DFT results

Within GGA-PBEsol, PbVCO (P3m1) (+1.5% shear, axes [11̄00] and [0001]) is found to have an average distance from each atom to its closest neighbor of 1.934 angstrom, a d_min(O–first shell) of 1.642 angstrom and a distance from O to its farthest first-shell neighbor of 1.642 angstrom.